DFT results

According to r2SCAN meta-GGA, tetragonal FeGeAs2 [I-42d] has a calculated density of 5.21 g/cm³.
At the GGA-PBE level, CePd6Bi [Fm-3m] shows a calculated density of 11.45 g/cm³, a decomposition energy (negative if stable) of 44 meV/atom, an atomization energy per atom of 4.13 eV per atom and an electronic density of states at the Fermi level N(EF) of 1.04 per eV per atom.